With r2SCAN, we obtain for CaMg$_9$Al$_3$ intermetallic (C2/m) a ρ × λ (worst axis) of 17.9 ×10⁻¹⁶ Ω m².
With r2SCAN, we obtain for LaZrCu intermetallic (Cmcm) a ρ × λ (worst axis) of 38.8 ×10⁻¹⁶ Ω m².
Calculations on La8PdAg2 (C2/m) with r2SCAN yield a ρ × λ (worst axis) of 33.0 ×10⁻¹⁶ Ω m².
Calculations on W$_{10}$Si$_3$B$_3$ (Fmm2) with r2SCAN yield a ρ × λ (worst axis) of 14.7 ×10⁻¹⁶ Ω m².
With r2SCAN, we obtain for Pd$_4$Pt$_{15}$Ag intermetallic (P4/mmm) a ρ × λ (worst axis) of 7.97 ×10⁻¹⁶ Ω m².
With r2SCAN, we obtain for BaGa$_2$Sn$_2$ intermetallic (I4/mmm) a ρ × λ (worst axis) of 87.2 ×10⁻¹⁶ Ω m².
With r2SCAN+rVV10, we obtain for La$_2$GeTe (R-3m) a ρ × λ (worst axis) of 288 ×10⁻¹⁶ Ω m².
With r2SCAN+rVV10, we obtain for RhPtBi$_4$ intermetallic (P2$_1$/c) a ρ × λ (worst axis) of 21.0 ×10⁻¹⁶ Ω m².
Calculations on ErNi4As2 (P42/mnm) with r2SCAN yield a ρ × λ (worst axis) of 23.0 ×10⁻¹⁶ Ω m².
With r2SCAN, we obtain for CaMgSn$_6$ intermetallic (P4/mmm) a ρ × λ (worst axis) of 15.6 ×10⁻¹⁶ Ω m².
Calculations on ZrTi3Nb (C2/m) with r2SCAN yield a ρ × λ (worst axis) of 32.4 ×10⁻¹⁶ Ω m².
Calculations on ScTiCo$_2$ intermetallic (P4/mmm) with r2SCAN yield a ρ × λ (worst axis) of 12.2 ×10⁻¹⁶ Ω m² and a spin polarization of the current of 70 %.
With r2SCAN, we obtain for YNi5Si3 (Pnma) a ρ × λ (worst axis) of 38.0 ×10⁻¹⁶ Ω m².
Calculations on MoPt$_{14}$Cu intermetallic (P4/mmm) with r2SCAN yield a ρ × λ (worst axis) of 11.7 ×10⁻¹⁶ Ω m².
With r2SCAN, we obtain for Ga$_3$Al$_4$ intermetallic (Immm) a ρ × λ (worst axis) of 6.00 ×10⁻¹⁶ Ω m².
With r2SCAN, we obtain for the hafnium rhodium antimonide HfRh$_6$Sb (P4/mmm) a ρ × λ (worst axis) of 13.3 ×10⁻¹⁶ Ω m².
With r2SCAN, we obtain for the lanthanum indium silicide La$_5$In$_2$Si (Pbam) a ρ × λ (worst axis) of 55.3 ×10⁻¹⁶ Ω m².
Calculations on Pd4Pt5Cu2 (C2/m) with r2SCAN yield a ρ × λ (worst axis) of 12.7 ×10⁻¹⁶ Ω m².
With r2SCAN, we obtain for the strontium rhodium silicide Sr$_2$Rh$_3$Si (R-3m) a ρ × λ (worst axis) of 19.3 ×10⁻¹⁶ Ω m².
Calculations on YNiIn (P-62m) with r2SCAN yield a ρ × λ (worst axis) of 19.9 ×10⁻¹⁶ Ω m².
Calculations on Y$_2$Ir$_3$PtAl$_4$ intermetallic (P-4m2) with r2SCAN yield a ρ × λ (worst axis) of 21.8 ×10⁻¹⁶ Ω m².
Calculations on the zirconium cobalt phosphide ZrCoP (Pnma) with r2SCAN yield a ρ × λ (worst axis) of 182 ×10⁻¹⁶ Ω m².
With r2SCAN, we obtain for MgZn$_{10}$Ga$_2$ intermetallic (Fmmm) a ρ × λ (worst axis) of 14.1 ×10⁻¹⁶ Ω m².
Calculations on Zr6PtGe2 (P-62m) with r2SCAN yield a ρ × λ (worst axis) of 34.6 ×10⁻¹⁶ Ω m².
Calculations on LaNi$_2$Pt intermetallic (R-3m) with r2SCAN yield a ρ × λ (worst axis) of 23.9 ×10⁻¹⁶ Ω m² and a spin polarization of the current of 15 %.
Calculations on the copper titanium tantalum sulfide Cu$_6$TiTaS$_8$ (P-4m2) with r2SCAN yield a ρ × λ (worst axis) of 40.1 ×10⁻¹⁶ Ω m².
Calculations on Ba$_4$AgIn intermetallic (C2/c) with r2SCAN yield a ρ × λ (worst axis) of 69.3 ×10⁻¹⁶ Ω m².
With r2SCAN, we obtain for the calcium palladium copper arsenide Ca$_2$PdCu$_3$As$_4$ (P-4m2) a ρ × λ (worst axis) of 23.4 ×10⁻¹⁶ Ω m².
With r2SCAN, we obtain for CaPd$_6$Al$_4$ intermetallic (P-6m2) a ρ × λ (worst axis) of 21.0 ×10⁻¹⁶ Ω m².
With r2SCAN, we obtain for Ba$_2$PtGa$_7$ intermetallic (P-4m2) a ρ × λ (worst axis) of 36.5 ×10⁻¹⁶ Ω m².
Calculations on LiAmSe2 (R-3m) with r2SCAN yield a ρ × λ (worst axis) of 49.1 ×10⁻¹⁶ Ω m² and a spin polarization of the current of 100 %.
Calculations on K2ReS4 (P21/m) with r2SCAN+rVV10 yield a ρ × λ (worst axis) of 187 ×10⁻¹⁶ Ω m² and a spin polarization of the current of 100 %.